Calculated properties

Q: What does diffusion Monte Carlo on cohesion (with LDA's fixed nodes) give for AuGeP (R3m)?
A: The cohesive energy E_coh from diffusion quantum Monte Carlo is 3.48 eV atom⁻¹.

Q: What does HSE06 give for Th3ScP2O3N (P21/m)?
A: The calculated minimum direct energy gap is 1.18 eV.

Task: estimate the r2SCAN result for TaLi2O3 (Pc).
Answer: mean atomic volume 9 Å³/atom

Q: What does r2SCAN give for a Ni3CuO6(110) slab (Cmmm)?
A: The E_surf is 1.2 J/m2.